Task: estimate the hybrid DFT (HSE06) result for orthorhombic BaLaGa₃O₇ [Cmm2].
Answer: computed direct band gap 5.12 eV

Task: estimate the r2SCAN with the coupling to phonons result for orthorhombic La₃RhSe₂ [Immm] (spin-orbit: if heavy).
Answer: γ (r2SCAN, with SOC correction if any) 17.77 mJ/(mol K²)

Task: estimate the r2SCAN+U result for MgMn2(PO4)2F2 [P-1].
Answer: volume 12 Å3/atom

Q: What does DFT (r2SCAN) give for hexagonal Sr₃CrSe₅ [P6₃/mcm]?
A: The difference in reflectivity between polarization directions at a wavelength of 633 nm is 5 points, the average interband ε_2 from 800 to 2500 nm is 0.7, the volume-normalized absorption cross-section of a small spherical particle in water, averaged over λ = 700–1350 nm is 8.0 μm² per μm³ and the volume-normalized absorption cross-section of a small spherical particle in water, averaged over λ = 400–700 nm is 9.3 μm² per μm³.

Task: estimate the r2SCAN, from the Fermi surface result for Zr4BN3 [Pm-3m].
Answer: average Drude plasma frequency 5.34 eV

Task: estimate the DFT (r2SCAN) result for cubic Ti₂MnBe(110) [Fm-3m] (no spin).
Answer: γ_surf 2.5 J/m2

Task: estimate the DFT (r2SCAN) result for Zr5Bi [Cmmm].
Answer: volume 23 Å3/atom

Task: estimate the DFT (r2SCAN) result for ScMg2Ge2 [P-3m1].
Answer: shear modulus of elasticity 35 GPa and modulus of elasticity in tension 88 GPa